BaCoAuP [P4/nmm], (100) surface, 7.6 Å film; DFT-PBEsol; specific surface energy: 0.95 J/m^2
Mg$_4$ZnSTe$_3$Se [P1, triclinic]; DFT (LDA) (remark: doubtful: it includes the strain energy of another functional's geometry); ΔE$_f$: -0.90 eV/atom
MgScGa [Pnma, orthorhombic]; DFT (LDA); near-Fermi-level density of states (DOS, window half-width ≈ 0.4 eV): 0.623 states/eV per atom
GaInAsSb [P2/m, monoclinic]; OFR2; near-Fermi-level density of states (DOS, window half-width ≈ 0.4 eV): 0.195 states/eV per atom
Co$_2$NiAl [I-4m2, tetragonal]; hybrid DFT (HSE06); near-Fermi-level density of states (DOS, window half-width ≈ 0.4 eV): 0.359 states/eV per atom; spin polarization near the Fermi level: -24.49 %; maximum local spin moment: 1.910 Bohr magnetons
KH3Cu2S2O10 [C2/m], Li substituting for Cu, 1 in 4; r2SCAN+D3(BJ); total spin moment m$_s$ of the cell: 4 Bohr magnetons; maximum local spin moment: 0.969 Bohr magnetons
Al$_2$Ga$_2$NPAs$_2$ [C2, monoclinic]; PET-MAD-S 1.6 (machine-learned potential); ΔE$_f$: -0.54 eV/atom
AuCuF$_6$ [P2$_1$/c, monoclinic], (0 1 0) face, 13.8 Å film; hybrid DFT (HSE06); calculated electronic band gap: 0.00 eV
Mo$_4$BSi [P4/mcc, tetragonal]; hybrid DFT (HSE06); near-Fermi-level density of states (DOS, window half-width ≈ 0.4 eV): 0.546 states/eV per atom
Y$_3$NbRu$_4$ [P4/mmm, tetragonal]; DFT-PBEsol; ΔE$_f$: -0.27 eV/atom
Fr$_4$AuCl$_3$ [Cmmm, orthorhombic], neutral Au self-interstitial, 32-atom cell; RS-DDH; calculated ε(lowest unoccupied) − ε(highest occupied): 2.136 eV; total spin moment m$_s$ of the cell: 1 Bohr magnetons; maximum local spin moment: 0.156 Bohr magnetons
BaPb$_2$C$_2$O$_6$F$_2$ [R-3m, rhombohedral], 2D form, 1 layer; HSE12s; calculated electronic band gap: 5.22 eV